We ran DD-r2SCAN on Al on Si's site next to F on O's site in Si2N2O [Cmc21] (in its lowest form at each charge) (remark: the pair may not be bound; not checked against measurements) and found that its relaxation volume ΔV_rel of the -2 charge state, Fermi energy at the valence band edge is 7.8 Å3, its relaxation volume ΔV_rel of the -2 charge state, Fermi energy at the conduction band edge is -12.4 Å3, its slope of defect formation energy vs. (001) biaxial tensile strain, charge state -2, Fermi level at VBM is -84 meV/% and its slope of defect formation energy vs. tensile strain, uniaxial stress along [100], charge -2, Fermi level at the valence band edge is -33 meV/%.